reaction chd* → cyclo[CH2CHCHCHCHCH]* + H* on Si/Ti-terminated C54-TiSi2(131) (axes a < b < c), chd: 1,3-cyclohexadiene by RPBE//rev-vdW-DF2 → E_a from the adsorbed reactant 0.71 eV, transition-state energy relative to the gas-phase reactant 0.28 eV
θ-TaN(0001), with a full layer of NH in the places of the next N, Mo atom (in ClMoO2; bonded to 2 O and Cl, and to N of the surface) of the adsorbed product of the step N-H* + MoO2Cl2 → N-MoO2Cl* + HCl, surface concentration Γ = 1.12 nm⁻² by r²SCAN ΔSCF on r²SCAN+rVV10 geometries (remark: not checked against measurements; an idealized termination; the program warned about the relaxation's electronic state; the slab is probably too thin, so it may be 0.4 eV off; the product may have lower forms; less sure for a transition metal in a compound) → work-function-corrected Mo 3d5/2 BE shift (adsorbate-free surface Φ added) relative to Mo coordinated by 2 O and 2 Cl in gas-phase MoO2Cl2 -6.34 eV, ΔE_B(Mo 3d5/2), initial-state part (vs. Mo bound to 2 O and 2 Cl in gas-phase MoO2Cl2, adsorbate-free surface WF added) -3.07 eV, final-state (screening) part of the Mo 3d5/2 shift (relative to Mo bonded to 2 O and 2 Cl in gaseous MoO2Cl2, after adding the adsorbate-free surface's work function) -3.27 eV
isolated In adatom at the A-type step (square microfacet) of Cu(111) by transition-state theory on r²SCAN+rVV10 (remark: this method missed its lab check on barriers; the prefactor is assumed, and may be tenfold off) → step-edge exchange rate per path for adatom descent at 25 °C 120000 s⁻¹, step-edge exchange rate per path for adatom descent at 100 °C 2.9e+06 s⁻¹, step-edge exchange rate per path for adatom descent at 250 °C 1.1e+08 s⁻¹, step-edge exchange rate per path for adatom descent at 400 °C 8.1e+08 s⁻¹
amorphous Ru70Ta30 with one added Be atom, inserted into the largest voids, then relaxed, average over sites by RPBE on r²SCAN geometries (remark: not checked against measurements; a learned potential made the glass) → E_sol vs. bulk Be -0.52 eV
bare Rh(111), O atom (bonded to C; O-C 1.18 Å; one of 4 alike) of intact adsorbed dicobalt hexacarbonyl tert-butylacetylene, coverage 1.01 per nm² by r²SCAN+rVV10 (remark: partly dissociated, with a bond stretched by over 18%; at best metastable, as a reacted form is lower) → height above the topmost non-hydrogen atom of the adsorbate-free surface 2.8 Å
interstitial H near the interface of SiO2 with GaN of either polarity, 1.8 Å into amorphous SiO2 from interface 1, Ga face (0001) of GaN against SiO2, bonded to 1 O at charge +1 and to 1 Si at charge -1 by r2SCAN meta-GGA (remark: one site in one model; a metastable level in HSE06; includes a wider rearrangement of the stack; the H stays a proton, with its electrons on the stack's own atoms; the same calculation in HSE06 missed its lab check) → E_t − E_v (0/-1), GaN 1.07 eV
amorphous indium gallium zinc oxide with an atomic ratio of In:Ga:Zn = 3:1:1, In atom (bonded to 5 O; 2.68 Å from the defect) at interstitial H (charge -1; as a hydroxyl; nearest metals In at 2.4 Å, In at 2.7 Å, In at 2.7 Å, In at 3.0 Å and Ga at 3.2 Å) by r2SCAN meta-GGA (remark: such values missed their lab check, which had only other elements; a learned potential made the glass; the structure isn't a minimum in HSE06; it may ionize in a larger cell; metals trap two of the electrons, and in HSE06 such forms are almost never as stable as charge +1) → ¹¹⁵In C_Q 257 MHz, electric field gradient asymmetry parameter 0.43
a Se vacancy with added O near the interface of amorphous Al2O3 on monolayer WSe2, 1.6 Å into the monolayer WSe2 from interface 1 by r²SCAN+rVV10 (remark: one site in one model; one charge is only metastable; includes a wider rearrangement of the stack; the same calculation in HSE06 missed its lab check) → 0/-1 transition energy above the valence-band top of single-layer WSe2 1.62 eV
alpha-Al2O3, Pb incorporated on the Al sublattice, spin state with total moment 0 μB for defect charge +1 and 1 μB for defect charge 0 by r²SCAN + one-dimensional multiphonon theory with HSE06 coupling (remark: such values missed their lab check badly, and real capture can be far faster) → σ_p(T = 300 K) for direct multiphonon capture of a hole at a defect of charge 0 1.2e-21 cm²
Al(C2H5)3 on Al/Sc-terminated Al3Sc(111) + 2.5 Me-amd/nm² precoverage, 2.03 nm² cell, Me-amd: N,N'-dimethylacetamidinate by r²SCAN+rVV10//rev-vdW-DF2 (remark: the same calculation in rev-vdW-DF2 missed its lab check on clean surfaces; the layer rearranges into a higher form than its reference, and a lower one may exist; the clean surface's cell may differ in width) → weakening of adsorption relative to the clean surface (positive if weaker) 0.66 eV
bare Ag(111), ordered monolayer of the phosphonic acid C6H7O3P (R-PO(OH)2 → RPO3H* + ½ H2, R = phenyl), 3.47 molecules per nm², 1 per cell by rev-vdW-DF2 (remark: not checked against measurements) → SAM formation energy per molecule vs the unfunctionalized surface and gas-phase precursor (negative if exothermic) -1.32 eV, ΔE_rxn per unit area (vs uncoated surface + gas, negative if exothermic) -4.6 eV/nm², substrate workfunction (WF) before SAM deposition 4.81 eV
HfZrO4 [P-1], interstitial Ti, an ordered alloy by r2SCAN meta-GGA (remark: the spin is unsure; a lower state may be missing) → number of unpaired electrons in the -1 charge state 1, number of unpaired electrons in the -2 charge state 0.0
bond-breaking step that turns adsorbed SiClF2 into adsorbed SiF2 plus chlorine adatom on Si/Ti-terminated Ti5Si3(0001) by harmonic transition-state theory on r²SCAN+rVV10//rev-vdW-DF2 (remark: the same calculation in rev-vdW-DF2 missed its lab check on barriers; run without spin, with rev-vdW-DF2's change with spin added; the program warned about an electronic state) → log10 of the forward rate constant in s⁻¹ at 200 °C 3.8, log10 of the forward rate constant in s⁻¹ at 300 °C 5.3, log10 of the forward rate constant in s⁻¹ at 400 °C 6.4, log10 of the reverse rate coefficient in s⁻¹ per surface site at 300 °C, for unit coverages of the reacting species -5.2
the reaction Ru(acac)2(CO)2* → Ru(CH3C(O)CHC(CH2)O)(acac)(CO)2* + H* on Ru(10-15) precovered with 5.9 NH per nm², 1.69 nm² cell, acac: acetylacetonate by r²SCAN+rVV10//rev-vdW-DF2 (remark: the same calculation in rev-vdW-DF2 missed its lab check on clean surfaces' barriers; the search may have missed a lower arrangement of the layer) → E_a from the adsorbed reactant 0.77 eV, transition-state energy relative to the gas-phase reactant -2.04 eV
insertion TaF5(g) + SiHCl(g) → Ta(SiHClF)F4(g) by r²SCAN-D4//ωB97X-D3(BJ) (remark: the same calculation in ωB97M-V missed its lab check on transition metals' reaction enthalpies) → enthalpy change from reactants to products at 298 K -155.2 kJ mol⁻¹
amorphous ternary oxide containing indium and zinc in a mole ratio of 1 to 2, O atom (neighbours Zn at 2.00 Å (which has 4 O), Zn at 2.01 Å (4 O), Zn at 2.06 Å (4 O), In at 2.06 Å (4 O); 2.26 Å from the defect) at an O vacancy (charge +2; the missing O was bonded to 2 In and 2 Zn; nearest metals Zn at 2.2 Å, In at 2.5 Å, In at 2.6 Å, Zn at 2.7 Å and Zn at 3.1 Å), smeared by 1 eV, energy axis anchored to the peak position measured for ZnO by LAK with a full core hole on r²SCAN geometries (remark: not checked against measurements; a learned potential made the glass) → O K-edge absorption cross section at the 1st of 2 peaks 1.18 Mb, σ_peak (O K-edge, 2nd of 2 peaks) 0.48 Mb
GaN in the flat-layer P6_3/mmc-type hexagonal structure (planarity imposed), with Sr on 12.5% and Zr on 12.5% of cation sites, unstressed, disorder represented by a single Ga36Sr6Zr6N48 quasirandom cell by r²SCAN+rVV10 (remark: not checked against measurements) → relative energy (wurtzite phase = 0) 325.9 meV per formula unit
amorphous InGaZnO4, O atom (bonded to 2 In and 1 Ga; 3.88 Å from the defect) at an O vacancy holding one H (charge -1; as H on metal; the missing O was bonded to 2 In, 1 Ga and 1 Zn; nearest metals In at 1.8 Å, Zn at 1.9 Å, Ga at 2.3 Å, In at 2.6 Å and Zn at 3.0 Å) by r2SCAN meta-GGA (remark: such values missed their lab check; a learned potential made the glass; it may ionize in a larger cell; metals trap two of the electrons, and in HSE06 such forms are almost never as stable as charge +1) → oxygen-17 quadrupolar coupling C_Q 5.25 MHz, electric field gradient asymmetry parameter 0.46
amorphous indium gallium zinc oxide with an atomic ratio of In:Ga:Zn = 5:1:6, O atom (bonded to 2 In and 2 Zn; 3.59 Å from the defect) at interstitial H (charge +1; as a hydroxyl; nearest metals Zn at 2.4 Å, Ga at 2.6 Å, Zn at 2.6 Å, Zn at 2.7 Å and In at 2.8 Å) by r2SCAN meta-GGA (remark: not checked against measurements; a learned potential made the glass; without the cell's charged background, about 0.2 eV higher per unit of positive charge; with the core hole its sign may differ) → initial-state O 1s core-level shift (CLS) from the mean O binding energy in the defect-free film -0.13 eV, ΔE_B(O 1s, initial state) with respect to the same site in the defect-free cell 0.00 eV
Ru(0001)/w-AlN(0001)/Ru(0001) junction in short circuit, 8 cation planes thick, hcp Ru strained to fit the film, abrupt single-domain model, with 1 N added for each outermost cation at its top interface, polarized toward the top interface by LDA on r²SCAN+rVV10 geometries (remark: not checked against measurements; includes any change in the interface's reconstruction) → energy relative to the stoichiometric interface (N2 reference at 0 K, uncorrected) -1.33 eV per N added
baddeleyite-type HfO2, Sc incorporated on the Hf sublattice paired with the H interstitial, charge -1, spin 1/2, about C1 symmetry, nucleus: Hf with 7 O at 2.04 to 2.24 Å, 3.38 Å from the atom with the most spin by r²SCAN on HSE06 geometries (remark: this charge is never the stable one) → Voronoi atomic spin population ρ 0.025 electrons
wurtzite CdSe, Pd interstitial by HSE06 hybrid DFT (remark: a lower state may be missing; a further charge may be stable; this method missed its lab check) → highest stable charge state 1 e, lower limit of the stable charge states 0.00 e
zinc blende SiGe, Si vacancy paired with the H interstitial, ordered alloy, total magnetic moment 1 μB for q = 0 and 2 μB for q = -1 by HISS + one-dimensional multiphonon theory with HSE06 coupling (remark: the spin is unsure; the carrier changes its orbital on the way; from an extrapolated curve; other routes probably dominate; such values missed their lab check badly, and real capture can be far faster) → direct non-radiative multiphonon capture cross-section for electrons at room temperature, defect initially in charge state 0 3.8e-24 cm², σ_p(T = 300 K) for direct multiphonon capture of a hole at a defect of charge -1 8.7e-18 cm²
amorphous indium gallium zinc oxide with an atomic ratio of In:Ga:Zn = 1:2:1, In atom (neighbours O at 2.08, 2.12, 2.22, 2.26 and 2.34 Å; nearest metal Ga at 2.98 Å; 3.16 Å from the defect) at an O vacancy holding one H (charge 0; as H on metal; the missing O was bonded to 2 In and 1 Ga; nearest metals Ga at 2.0 Å, In at 2.1 Å, In at 2.2 Å, In at 3.2 Å and Zn at 3.3 Å) by HSE06 on r²SCAN geometries (remark: not checked against measurements; a learned potential made the glass; it may ionize in a larger cell; this method's Ga and In couplings were 30 to 70% too small in two measured radicals; the isotropic part lacks core polarization; this form is never the stable one in HSE06) → ¹¹⁵In isotropic hyperfine coupling constant 1126 MHz, ¹¹⁵In hyperfine coupling tensor principal component (smallest in magnitude) 1104 MHz, A_mid(¹¹⁵In) (hyperfine principal value of intermediate magnitude) 1105 MHz, largest-magnitude eigenvalue of the In-115 hyperfine matrix 1169 MHz